Simulation summary

* a-SiCN:H (21 at.% H, Si46N32C26H28), reaction Si-C + H2O → Si-OH + H-C of one molecule with one Si-C bond, at one 1.91 Å bond picked for a low product, with the attacked Si bonded to 2 N and 2 C, and the leaving C to 1 H and 3 Si at angles of 84°, 114° and 122° to the bond, in the product: r2SCAN+rVV10 (remark: the glass is a bond-switching model) net Bader charge of the silicon atom under attack 3.09 e, Bader charge on the leaving C atom -1.42 e, Bader charge on the O atom of the molecule -1.48 e, Bader charge on the transferred H atom 0.02 e
* amorphous SiC:H dielectric whose H atomic fraction is 42% (represented by Si40C44H60), reaction Si-Si + HF → Si-F + H-Si of one molecule with one Si-Si bond, at one 2.21 Å bond picked as typical, with the attacked Si bonded to 1 H, 2 C and 1 Si, and the leaving Si to 3 C and 1 Si at angles of 88°, 100° and 115° to the bond, at the transition state: r2SCAN+rVV10 (remark: the glass is a bond-switching model; other bonds change too; the attacked bond doesn't fully break) net Bader charge of the silicon atom under attack 2.46 e, Bader charge on the leaving Si atom 2.48 e, Bader charge on the F atom of the molecule -0.73 e, Bader charge on the transferred H atom -0.44 e
* a-Si4O5N2, reaction Si-O + NH3 → Si-NH2 + H-O of one molecule with one Si-O bond, at one 1.61 Å bond picked as typical, with the attacked Si bonded to 3 O and 1 N, and the leaving O to 2 Si at an angle of 131° to the bond, at the transition state: r2SCAN+rVV10 (remark: a learned potential made the glass; the attacked bond doesn't fully break) net Bader charge of the silicon atom under attack 3.21 e, Bader charge on the leaving O atom -1.55 e, Bader charge on the N atom of the molecule -1.60 e, Bader charge on the transferred H atom 0.65 e
* porous organosilicate glass (SiCOH) with two methyl groups to three Si (modelled as Si27C18O45H54), reaction Si-O + H2O → Si-OH + H-O of one molecule with one Si-O bond, at one 1.61 Å bond picked for a low transition state, with the attacked Si bonded to 4 O, and the leaving O to 2 Si at an angle of 133° to the bond, in the product: r2SCAN+rVV10 (remark: the glass is a bond-switching model) net Bader charge of the silicon atom under attack 3.25 e, Bader charge on the leaving O atom -1.43 e, Bader charge on the O atom of the molecule -1.47 e, Bader charge on the transferred H atom 0.63 e
* a-SiCN:H (39 at.% H, Si36N22C28H54), reaction Si-H + H2O → Si-OH + H2 of one molecule with one Si-H bond, at one 1.5 Å bond picked as typical, with the attacked Si bonded to 1 H, 1 N and 2 C, and the leaving H to 1 Si, with the molecule beside it, before it reacts: r2SCAN+rVV10 (remark: the glass is a bond-switching model) net Bader charge of the silicon atom under attack 2.77 e, Bader charge on the leaving H atom -0.67 e, Bader charge on the O atom of the molecule -1.24 e, Bader charge on the transferred H atom 0.61 e
* Si32P4O74 supercell representing PSG with Si/P = 8, reaction Si-O + HCl → Si-Cl + H-O of one molecule with one Si-O bond, at one 1.61 Å bond picked as typical, with the attacked Si bonded to 4 O, and the leaving O to 2 Si at an angle of 158° to the bond, in the product: r2SCAN+rVV10 (remark: the glass is a bond-switching model) net Bader charge of the silicon atom under attack 3.20 e, Bader charge on the leaving O atom -1.47 e, Bader charge on the Cl atom of the molecule -0.75 e, Bader charge on the transferred H atom 0.67 e
* densified amorphous SiO2 network, reaction Si-O + H2O → Si-OH + H-O of one molecule with one Si-O bond, at one 1.65 Å bond picked for a low transition state, with the attacked Si bonded to 4 O, and the leaving O to 2 Si at an angle of 123° to the bond, at the transition state: r2SCAN+rVV10 (remark: the glass is a bond-switching model) net Bader charge of the silicon atom under attack 3.27 e, Bader charge on the leaving O atom -1.55 e, Bader charge on the O atom of the molecule -1.40 e, Bader charge on the transferred H atom 0.68 e
* low-k organosilicate glass (SiCOH) with a 1:1 CH3:Si ratio (Si22C22O33H66 supercell), reaction Si-CH3 + HCl → Si-Cl + CH4 of one molecule with one Si-CH3 bond, at one 1.84 Å bond picked as typical, with the attacked Si bonded to 3 O and 1 C, and the leaving C to 3 H and 1 Si at angles of 109°, 112° and 112° to the bond, in the product: r2SCAN+rVV10 (remark: the glass is a bond-switching model) net Bader charge of the silicon atom under attack 3.20 e, Bader charge on the Cl atom of the molecule -0.77 e
* Si44N62H26 model of a-SiN:H with 20% hydrogen content, reaction Si-N + H2S → Si-SH + H-N of one molecule with one Si-N bond, at one 1.75 Å bond picked as typical, with the attacked Si bonded to 4 N, and the leaving N to 3 Si at angles of 112° and 124° to the bond, before the molecule comes: r2SCAN+rVV10 (remark: the glass is a bond-switching model) net Bader charge of the silicon atom under attack 3.09 e, Bader charge on the leaving N atom -2.28 e
* F-doped silicon oxide (SiOF) with 7 at.% F (amorphous Si36F8O68 model), reaction Si-F + H2O → Si-OH + HF of one molecule with one Si-F bond, at one 1.59 Å bond picked for a low transition state, with the attacked Si bonded to 1 F and 3 O, and the leaving F to 1 Si, with the molecule beside it, before it reacts: r2SCAN+rVV10 (remark: the glass is a bond-switching model) net Bader charge of the silicon atom under attack 3.28 e, Bader charge on the leaving F atom -0.85 e, Bader charge on the O atom of the molecule -1.24 e, Bader charge on the transferred H atom 0.63 e
* a-Hf2Si2O5N2, reaction Si-N + HF → Si-F + H-N of one molecule with one Si-N bond, at one 1.7 Å bond picked as typical, with the attacked Si bonded to 2 O and 2 N, and the leaving N to 3 Si at angles of 122° and 123° to the bond, with the molecule beside it, before it reacts: r2SCAN+rVV10 (remark: a learned potential made the glass; other bonds change too) net Bader charge of the silicon atom under attack 3.18 e, Bader charge on the leaving N atom -2.33 e, Bader charge on the F atom of the molecule -0.81 e, Bader charge on the transferred H atom 0.79 e
* silicon-rich hydrogenated amorphous silicon nitride (SiN:H) with 13% H (modelled as Si52N56H16), reaction Si-N + NH3 → Si-NH2 + H-N of one molecule with one Si-N bond, at one 1.75 Å bond picked as typical, with the attacked Si bonded to 4 N, and the leaving N to 3 Si at angles of 118° and 127° to the bond, with the molecule beside it, before it reacts: r2SCAN+rVV10 (remark: the glass is a bond-switching model) net Bader charge of the silicon atom under attack 3.08 e, Bader charge on the leaving N atom -2.30 e, Bader charge on the N atom of the molecule -1.20 e, Bader charge on the transferred H atom 0.41 e
* amorphous Si40O70 (SiOₓ, x = 1.75), reaction Si-O + NH3 → Si-NH2 + H-O of one molecule with one Si-O bond, at one 1.63 Å bond picked for a low transition state, with the attacked Si bonded to 4 O, and the leaving O to 2 Si at an angle of 140° to the bond, at the transition state: r2SCAN+rVV10 (remark: the glass is a bond-switching model) net Bader charge of the silicon atom under attack 3.23 e, Bader charge on the leaving O atom -1.53 e, Bader charge on the N atom of the molecule -1.54 e, Bader charge on the transferred H atom 0.58 e
* carbon-bridged OSG (SiCOH) with bridging CH2:O = 1:3 (model Si32C16O48H32), reaction Si-C + H2O → Si-OH + H-C of one molecule with one Si-C bond, at one 1.87 Å bond picked as typical, with the attacked Si bonded to 2 O and 2 C, and the leaving C to 2 H and 2 Si at angles of 108°, 108° and 120° to the bond, in the product: r2SCAN+rVV10 (remark: the glass is a bond-switching model) net Bader charge of the silicon atom under attack 3.14 e, Bader charge on the leaving C atom -0.68 e, Bader charge on the O atom of the molecule -1.42 e, Bader charge on the transferred H atom -0.05 e
* amorphous Si2N2O, reaction Si-N + HF → Si-F + H-N of one molecule with one Si-N bond, at one 1.75 Å bond picked for a low transition state, with the attacked Si bonded to 4 N, and the leaving N to 3 Si at angles of 115° and 154° to the bond, in the product: r2SCAN+rVV10 (remark: a learned potential made the glass; the attacked bond doesn't fully break) net Bader charge of the silicon atom under attack 3.12 e, Bader charge on the leaving N atom -2.02 e, Bader charge on the F atom of the molecule -0.87 e, Bader charge on the transferred H atom 0.50 e
* amorphous SiO2 with one OH group to six Si (modelled as Si36O75H6), reaction Si-O + H2 → Si-H + H-O of one molecule with one Si-O bond, at one 1.61 Å bond picked as typical, with the attacked Si bonded to 4 O, and the leaving O to 2 Si at an angle of 157° to the bond, in the product: r2SCAN+rVV10 (remark: the glass is a bond-switching model) net Bader charge of the silicon atom under attack 3.12 e, Bader charge on the leaving O atom -1.45 e, Bader charge of the molecule's attacking hydrogen -0.65 e, Bader charge on the transferred H atom 0.65 e
* amorphous SiBCN network in which 8% of the atoms are hydrogen (simulation cell Si28B24N54C8H10), reaction Si-N + H2 → Si-H + H-N of one molecule with one Si-N bond, at one 1.74 Å bond picked as typical, with the attacked Si bonded to 4 N, and the leaving N to 1 B and 2 Si at angles of 116° and 121° to the bond, in the product: r2SCAN+rVV10 (remark: the glass is a bond-switching model; other bonds change too; the attacked bond doesn't fully break) net Bader charge of the silicon atom under attack 3.02 e, Bader charge on the leaving N atom -2.08 e, Bader charge of the molecule's attacking hydrogen -0.69 e, Bader charge on the transferred H atom 0.49 e
* hydrogen-free a-SiOC containing 9 at.% carbon (Si42C10O64 cell), reaction Si-C + H2O → Si-OH + H-C of one molecule with one Si-C bond, at one 1.94 Å bond picked for a low transition state, with the attacked Si bonded to 3 O and 1 C, and the leaving C to 4 Si at angles of 106°, 110° and 114° to the bond, with the molecule beside it, before it reacts: r2SCAN+rVV10 (remark: the glass is a bond-switching model) net Bader charge of the silicon atom under attack 3.09 e, Bader charge on the leaving C atom -2.73 e, Bader charge on the O atom of the molecule -1.28 e, Bader charge on the transferred H atom 0.64 e
* organosilicate glass (SiCOH) with CH3/Si = 1/3 (Si30C10O55H30 model), reaction Si-O + HF → Si-F + H-O of one molecule with one Si-O bond, at one 1.63 Å bond picked for a low transition state, with the attacked Si bonded to 4 O, and the leaving O to 2 Si at an angle of 127° to the bond, before the molecule comes: r2SCAN+rVV10 (remark: the glass is a bond-switching model) net Bader charge of the silicon atom under attack 3.26 e, Bader charge on the leaving O atom -1.63 e
* borosilicate glass with an atomic ratio B:Si = 4:15 (modeled as Si30B8O72), reaction Si-O + H2O → Si-OH + H-O of one molecule with one Si-O bond, at one 1.62 Å bond picked as typical, with the attacked Si bonded to 4 O, and the leaving O to 2 Si at an angle of 136° to the bond, in the product: r2SCAN+rVV10 (remark: the glass is a bond-switching model) net Bader charge of the silicon atom under attack 3.27 e, Bader charge on the leaving O atom -1.46 e, Bader charge on the O atom of the molecule -1.45 e, Bader charge on the transferred H atom 0.65 e
* a-ZrSiO4, reaction Si-O + H2O → Si-OH + H-O of one molecule with one Si-O bond, at one 1.64 Å bond picked as typical, with the attacked Si bonded to 4 O, and the leaving O to 1 Si and 2 Zr at angles of 113° and 132° to the bond, before the molecule comes: r2SCAN+rVV10 (remark: a learned potential made the glass) net Bader charge of the silicon atom under attack 3.22 e, Bader charge on the leaving O atom -1.52 e
* amorphous Si3N4, reaction Si-N + NH3 → Si-NH2 + H-N of one molecule with one Si-N bond, at one 1.74 Å bond picked as typical, with the attacked Si bonded to 4 N, and the leaving N to 3 Si at angles of 118° and 124° to the bond, in the product: r2SCAN+rVV10 (remark: a learned potential made the glass; other bonds change too; the attacked bond doesn't fully break) net Bader charge of the silicon atom under attack 3.09 e, Bader charge on the leaving N atom -2.02 e, Bader charge on the N atom of the molecule -1.66 e, Bader charge on the transferred H atom 0.46 e
* a-Zn2SiO4, reaction Si-O + H2O → Si-OH + H-O of one molecule with one Si-O bond, at one 1.62 Å bond picked as typical, with the attacked Si bonded to 4 O, and the leaving O to 1 Si and 2 Zn at angles of 120° and 141° to the bond, before the molecule comes: r2SCAN+rVV10 (remark: a learned potential made the glass) net Bader charge of the silicon atom under attack 3.23 e, Bader charge on the leaving O atom -1.49 e
* borophosphosilicate glass with a 3:2:14 molar ratio of boron to phosphorus to silicon (model composition Si28B6P4O75), reaction Si-O + H2O → Si-OH + H-O of one molecule with one Si-O bond, at one 1.65 Å bond picked for a low product, with the attacked Si bonded to 4 O, and the leaving O to 1 P and 1 Si at an angle of 137° to the bond, with the molecule beside it, before it reacts: r2SCAN+rVV10 (remark: the glass is a bond-switching model) net Bader charge of the silicon atom under attack 3.27 e, Bader charge on the leaving O atom -1.59 e, Bader charge on the O atom of the molecule -1.28 e, Bader charge on the transferred H atom 0.63 e
* amorphous Na2Si2O5, reaction Si-O + H2O → Si-OH + H-O of one molecule with one Si-O bond, at one 1.58 Å bond picked as typical, with the attacked Si bonded to 4 O, and the leaving O to 1 Si and 3 Na at angles of 92°, 108° and 132° to the bond, at the transition state: r2SCAN+rVV10 (remark: a learned potential made the glass; other bonds change too; the attacked bond doesn't fully break) net Bader charge of the silicon atom under attack 3.23 e, Bader charge on the leaving O atom -1.52 e, Bader charge on the O atom of the molecule -1.42 e, Bader charge on the transferred H atom 0.61 e
* amorphous SiOCN network in which 11% of the atoms are hydrogen (simulation cell Si40O40N18C10H14), reaction Si-C + H2O → Si-OH + H-C of one molecule with one Si-C bond, at one 1.98 Å bond picked for a low transition state, with the attacked Si bonded to 3 O and 1 C, and the leaving C to 2 H and 2 Si at angles of 101°, 102° and 140° to the bond, with the molecule beside it, before it reacts: r2SCAN+rVV10 (remark: the glass is a bond-switching model) net Bader charge of the silicon atom under attack 3.13 e, Bader charge on the leaving C atom -1.27 e, Bader charge on the O atom of the molecule -1.41 e, Bader charge on the transferred H atom 0.66 e